DFT results

Compound, Space group, Method, Result
SrCaZn2F8, I-4, r2SCAN, rms displacement along one axis at 298 K (Sr) 0.096 Å; rms displacement along one axis at 298 K (Ca) 0.100 Å; rms displacement along one axis at 298 K (Zn) 0.113 Å; rms displacement along one axis at 298 K (F) 0.137 Å
BaSrMg2Si2, P4mm, r2SCAN, rms displacement along one axis at 298 K (Ba) 0.102 Å; rms displacement along one axis at 298 K (Sr) 0.112 Å; rms displacement along one axis at 298 K (Mg) 0.101 Å; rms displacement along one axis at 298 K (Si) 0.096 Å
Ba2TeS, P63/mmc, r2SCAN+rVV10, rms displacement along one axis at 298 K (Ba) 0.109 Å; rms displacement along one axis at 298 K (Te) 0.110 Å; rms displacement along one axis at 298 K (S) 0.112 Å
Cs3MgH5, I4/mcm, r2SCAN, rms displacement along one axis at 298 K (Cs) 0.179 Å; rms displacement along one axis at 298 K (Mg) 0.155 Å; rms displacement along one axis at 298 K (H) 0.244 Å
dizinc stannate (Zn2SnO4), P4122, r2SCAN, rms displacement along one axis at 298 K (Zn) 0.078 Å; rms displacement along one axis at 298 K (Sn) 0.062 Å; rms displacement along one axis at 298 K (O) 0.075 Å
Zn2InCr3S8, R-3m, r2SCAN, rms displacement along one axis at 298 K (Zn) 0.092 Å; rms displacement along one axis at 298 K (In) 0.091 Å; rms displacement along one axis at 298 K (Cr) 0.074 Å; rms displacement along one axis at 298 K (S) 0.080 Å
RbNbF6, R-3, r2SCAN, rms displacement along one axis at 298 K (Rb) 0.170 Å; rms displacement along one axis at 298 K (Nb) 0.141 Å; rms displacement along one axis at 298 K (F) 0.194 Å
V2O2(CN2), P-3m1, r2SCAN, rms displacement along one axis at 298 K (V) 0.064 Å; rms displacement along one axis at 298 K (C) 0.078 Å; rms displacement along one axis at 298 K (O) 0.070 Å; rms displacement along one axis at 298 K (N) 0.090 Å
Ti2AlC, R-3m, r2SCAN, rms displacement along one axis at 298 K (Ti) 0.057 Å; rms displacement along one axis at 298 K (Al) 0.091 Å; rms displacement along one axis at 298 K (C) 0.063 Å
Ba3Zr2VO9, C2/m, r2SCAN+U, rms displacement along one axis at 298 K (Ba) 0.077 Å; rms displacement along one axis at 298 K (Zr) 0.056 Å; rms displacement along one axis at 298 K (V) 0.060 Å; rms displacement along one axis at 298 K (O) 0.084 Å
colquiriite-type LiCaCrF6, -, r2SCAN+U, rms displacement along one axis at 298 K (Li) 0.122 Å; rms displacement along one axis at 298 K (Ca) 0.089 Å; rms displacement along one axis at 298 K (Cr) 0.081 Å; rms displacement along one axis at 298 K (F) 0.112 Å
cubic potassium silicofluoride, -, r2SCAN, rms displacement along one axis at 298 K (K) 0.143 Å; rms displacement along one axis at 298 K (Si) 0.121 Å; rms displacement along one axis at 298 K (F) 0.158 Å